First-principles data

Crystal & Symmetry & System & Theory & Largest persistent d-electron local moment in the paramagnet [μ_B] & Highest instantaneous on-site magnetic moment of the d electrons [μ_B] \\
\hline
Sc3MnS4 & Pm-3m, #221 & - & PBEsol+DMFT & 3.935 & 3.998 \\
Sr2PtNi3Sb4 & P-4m2, #115 & - & PBEsol+DMFT & 0.142 & 0.956 \\
Mo2CoNi & P4/mmm, #123 & neutral Ni-site vacancy, 32-atom cell & PBEsol+DMFT & 0.398 & 1.768 \\
Rb2MnBr4 & I4/mmm, #139 & - & PBEsol+DMFT & 4.853 & 4.867 \\